Computed values

According to DFT (PBEsol), ordered Ge0.25Si0.75O2 in Pmmm (at 5 gigapascals) has a maximum first-shell bond length around germanium of 1.875 Å and a relative volume change of -1.737 %.